TaSeO5 (P1, triclinic), electron transport | r2SCAN with spin–orbit coupling | thermoelectric power at 600 K and a carrier density of 1e+18 cm⁻³ -658 μV/K | thermoelectric power at 600 K and a carrier density of 1e+19 cm⁻³ -460 μV/K | thermoelectric power at 600 K and a carrier density of 1e+20 cm⁻³ -268 μV/K | thermoelectric power at 600 K and a carrier density of 1e+21 cm⁻³ -99 μV/K
Ba3Al2P4 (Pnma), electrons | r2SCAN with spin–orbit coupling | thermoelectric power at 600 K and a carrier density of 1e+18 cm⁻³ -663 μV/K | thermoelectric power at 600 K and a carrier density of 1e+19 cm⁻³ -465 μV/K | thermoelectric power at 600 K and a carrier density of 1e+20 cm⁻³ -274 μV/K | thermoelectric power at 600 K and a carrier density of 1e+21 cm⁻³ -104 μV/K
CaAu2GeSe4 (I222, orthorhombic), electron transport | r2SCAN with spin–orbit coupling | thermoelectric power at 600 K and a carrier density of 1e+18 cm⁻³ -542 μV/K | thermoelectric power at 600 K and a carrier density of 1e+19 cm⁻³ -346 μV/K | thermoelectric power at 600 K and a carrier density of 1e+20 cm⁻³ -164 μV/K | thermoelectric power at 600 K and a carrier density of 1e+21 cm⁻³ -61 μV/K
Sc3IrO6 (R-3), holes | HSE06 with spin–orbit coupling (remark: The holes are so heavy that they may hop rather than move in bands, which the calculation assumes) | thermoelectric power at 600 K and a carrier density of 1e+18 cm⁻³ 820 μV/K | thermoelectric power at 600 K and a carrier density of 1e+19 cm⁻³ 622 μV/K | thermoelectric power at 600 K and a carrier density of 1e+20 cm⁻³ 423 μV/K | thermoelectric power at 600 K and a carrier density of 1e+21 cm⁻³ 221 μV/K
La2SiO5 (C2/c, monoclinic), p-type transport | r2SCAN with spin–orbit coupling (remark: The holes are so heavy that they may hop rather than move in bands, which the calculation assumes) | thermoelectric power at 600 K and a carrier density of 1e+18 cm⁻³ 788 μV/K | thermoelectric power at 600 K and a carrier density of 1e+19 cm⁻³ 590 μV/K | thermoelectric power at 600 K and a carrier density of 1e+20 cm⁻³ 392 μV/K | thermoelectric power at 600 K and a carrier density of 1e+21 cm⁻³ 197 μV/K
SbAs3Se6 (P2_1/m, monoclinic), electron transport | r2SCAN with spin–orbit coupling (remark: The undoped crystal's own electrons and holes change the coefficient by 10 μV/K or more up to 10¹⁸ per cm³ at 600 K and up to 10¹⁹ at 900 K, and the second set's often at heavier doping and lower temperature too. Those values hang on the gap, and on giving electrons and holes the same relaxation time. r2SCAN usually makes a gap too narrow. HSE06 gives these bands a gap of 0.91 eV) | thermoelectric power at 600 K and a carrier density of 1e+18 cm⁻³ -483 μV/K | thermoelectric power at 600 K and a carrier density of 1e+19 cm⁻³ -305 μV/K | thermoelectric power at 600 K and a carrier density of 1e+20 cm⁻³ -122 μV/K | thermoelectric power at 600 K and a carrier density of 1e+21 cm⁻³ -42 μV/K
Ag2AuAlF6 (C2/m, monoclinic), p-type transport | HSE06 with spin–orbit coupling | thermoelectric power at 600 K and a carrier density of 1e+18 cm⁻³ 825 μV/K | thermoelectric power at 600 K and a carrier density of 1e+19 cm⁻³ 626 μV/K | thermoelectric power at 600 K and a carrier density of 1e+20 cm⁻³ 428 μV/K | thermoelectric power at 600 K and a carrier density of 1e+21 cm⁻³ 228 μV/K
AgMg2AlTe4 (I-42m, tetragonal), p-type transport | HSE06 with spin–orbit coupling | thermoelectric power at 600 K and a carrier density of 1e+18 cm⁻³ 614 μV/K | thermoelectric power at 600 K and a carrier density of 1e+19 cm⁻³ 417 μV/K | thermoelectric power at 600 K and a carrier density of 1e+20 cm⁻³ 233 μV/K | thermoelectric power at 600 K and a carrier density of 1e+21 cm⁻³ 88 μV/K
Cd(N2H5)2(SO4)2 (P-1), holes | HSE06 with spin–orbit coupling | thermoelectric power at 600 K and a carrier density of 1e+18 cm⁻³ 748 μV/K | thermoelectric power at 600 K and a carrier density of 1e+19 cm⁻³ 550 μV/K | thermoelectric power at 600 K and a carrier density of 1e+20 cm⁻³ 353 μV/K | thermoelectric power at 600 K and a carrier density of 1e+21 cm⁻³ 162 μV/K
tetragonal TlInSe2 (I4/mcm, tetragonal), p-type transport | r2SCAN with spin–orbit coupling (remark: The undoped crystal's own electrons and holes change the coefficient by 10 μV/K or more up to 10¹⁸ per cm³ at 900 K, and the second set's often at heavier doping and lower temperature too. Those values hang on the gap, and on giving electrons and holes the same relaxation time. r2SCAN usually makes a gap too narrow. HSE06 gives these bands a gap of 0.89 eV) | thermoelectric power at 600 K and a carrier density of 1e+18 cm⁻³ 509 μV/K | thermoelectric power at 600 K and a carrier density of 1e+19 cm⁻³ 314 μV/K | thermoelectric power at 600 K and a carrier density of 1e+20 cm⁻³ 135 μV/K | thermoelectric power at 600 K and a carrier density of 1e+21 cm⁻³ 35 μV/K
hexagonal ZrO, p-type transport | r2SCAN with spin–orbit coupling (remark: The undoped crystal's own electrons and holes change the coefficient by 10 μV/K or more up to 10²⁰ per cm³ at 300 K, up to 10²¹ at 600 K and up to 10²¹ at 900 K, and the second set's often at heavier doping and lower temperature too. Those values hang on the overlap, and on giving electrons and holes the same relaxation time. r2SCAN can close a real gap. HSE06 gives these bands no gap) | thermoelectric power at 600 K and a carrier density of 1e+18 cm⁻³ 7 μV/K | thermoelectric power at 600 K and a carrier density of 1e+19 cm⁻³ 9 μV/K | thermoelectric power at 600 K and a carrier density of 1e+20 cm⁻³ 27 μV/K | thermoelectric power at 600 K and a carrier density of 1e+21 cm⁻³ 48 μV/K
BaLaAuSeS2 (Cmcm, orthorhombic), p-type transport | r2SCAN with spin–orbit coupling | thermoelectric power at 600 K and a carrier density of 1e+18 cm⁻³ 660 μV/K | thermoelectric power at 600 K and a carrier density of 1e+19 cm⁻³ 463 μV/K | thermoelectric power at 600 K and a carrier density of 1e+20 cm⁻³ 273 μV/K | thermoelectric power at 600 K and a carrier density of 1e+21 cm⁻³ 113 μV/K
Zn2Ta2O7 (C2/c), holes | r2SCAN with spin–orbit coupling | thermoelectric power at 600 K and a carrier density of 1e+18 cm⁻³ 783 μV/K | thermoelectric power at 600 K and a carrier density of 1e+19 cm⁻³ 585 μV/K | thermoelectric power at 600 K and a carrier density of 1e+20 cm⁻³ 387 μV/K | thermoelectric power at 600 K and a carrier density of 1e+21 cm⁻³ 198 μV/K
ordered Mg0.5Cd0.5Se (R3m, rhombohedral), electron transport | HSE06 with spin–orbit coupling | thermoelectric power at 600 K and a carrier density of 1e+18 cm⁻³ -351 μV/K | thermoelectric power at 600 K and a carrier density of 1e+19 cm⁻³ -167 μV/K | thermoelectric power at 600 K and a carrier density of 1e+20 cm⁻³ -51 μV/K
Zn3(AsO4)2 (P21/c), electrons | HSE06 with spin–orbit coupling | thermoelectric power at 600 K and a carrier density of 1e+18 cm⁻³ -454 μV/K | thermoelectric power at 600 K and a carrier density of 1e+19 cm⁻³ -260 μV/K | thermoelectric power at 600 K and a carrier density of 1e+20 cm⁻³ -97 μV/K
K4ZnP2 (R-3m, rhombohedral), electron transport | HSE06 with spin–orbit coupling | thermoelectric power at 600 K and a carrier density of 1e+18 cm⁻³ -424 μV/K | thermoelectric power at 600 K and a carrier density of 1e+19 cm⁻³ -232 μV/K | thermoelectric power at 600 K and a carrier density of 1e+20 cm⁻³ -81 μV/K